| Compound | Symmetry | Case | Functional | Result |
|---|---|---|---|---|
| orthorhombic SnCGeSi5 | Pmm2 | - | HISS | density of states N(E) averaged over approximately EF ± 0.4 eV 0.037 states/eV per atom; modulus of rigidity (Hill average) 72.38 GPa; Hill Young's modulus EH 175.6 GPa; maximum zone-centre vibrational frequency of the computational cell 714.2 1/cm; formation energy referenced to the Pmm2 phases of Sn2GeSi5 and C2GeSi5 175.7 meV/atom; Hill-averaged Poisson ratio 0.213 |
| tetragonal Cu2Rh4ZrHf5 | I4/mmm | - | vdW-DF-cx | density of states N(E) averaged over approximately EF ± 0.4 eV 0.788 states/eV per atom |
| tetragonal PbCdAgNaO4 | I-4 | - | LDA | density of states N(E) averaged over approximately EF ± 0.4 eV 0.513 states/eV per atom; formation energy referenced to the I-42m phases of Ag2CdPbO4 and Na2CdPbO4 -2.263 meV/atom |
| tetragonal SnRh2Cr | I4/mmm | - | HSE06 | density of states N(E) averaged over approximately EF ± 0.4 eV 0.313 states/eV per atom; maximum local spin moment 3.503 μ_B |
| monoclinic GaAlSc6Si4 | C2/m | (001) plane strained biaxially by -0.8% | HSE06 | density of states N(E) averaged over approximately EF ± 0.4 eV 0.399 states/eV per atom; strain energy Es 1.962 meV/atom; average in-plane stress (σxx + σyy)/2 (tensile > 0) -2.161 GPa |
| rhombohedral Hg3AgMg2 | R-3m | - | BEEF-vdW | density of states N(E) averaged over approximately EF ± 0.4 eV 0.390 states/eV per atom; maximum zone-centre vibrational frequency of the computational cell 176.2 1/cm |
| monoclinic ordered NbAs0.25P0.75 | C2 | - | r²SCAN | density of states N(E) averaged over approximately EF ± 0.4 eV 0.231 states/eV per atom; formation energy referenced to the I41md phases of NbAs and NbP 10.99 meV/atom |
| AlB2-type YB2 | - | - | TM | density of states N(E) averaged over approximately EF ± 0.4 eV 0.330 states/eV per atom |
| monoclinic Ni5Co2Fe | P2/m | - | PBEsol | density of states N(E) averaged over approximately EF ± 0.4 eV 1.153 states/eV per atom; spin polarization near the Fermi level -58.84 %; modulus of rigidity (Hill average) 112.0 GPa; Hill Young's modulus EH 289.1 GPa; maximum zone-centre vibrational frequency of the computational cell 289.0 1/cm; maximum local spin moment 2.614 μ_B |
| monoclinic Al3Ga2O8 | C2/m | - | r²SCAN | density of states N(E) averaged over approximately EF ± 0.4 eV 0.382 states/eV per atom |
| tetragonal VTaSi2SbP | P4mm | - | HISS | density of states N(E) averaged over approximately EF ± 0.4 eV 0.152 states/eV per atom; formation energy referenced to the P4mm phases of TaVSi2Sb2 and TaVSi2P2 119.6 meV/atom |
| monoclinic AuPt5 | P2/m | - | HSE06 | density of states N(E) averaged over approximately EF ± 0.4 eV 0.808 states/eV per atom |
| orthorhombic HfW3Se4Te4 | Pmm2 | - | LDA | density of states N(E) averaged over approximately EF ± 0.4 eV 0.347 states/eV per atom |
| monoclinic Ga2Ni2LaMg | C2/m | - | LDA | density of states N(E) averaged over approximately EF ± 0.4 eV 0.635 states/eV per atom |
| B2 IrAl | Pm-3m | - | TPSS | density of states N(E) averaged over approximately EF ± 0.4 eV 0.336 states/eV per atom |
| rhombohedral BiLuO2 | R-3m | - | r²SCAN | density of states N(E) averaged over approximately EF ± 0.4 eV 0.160 states/eV per atom |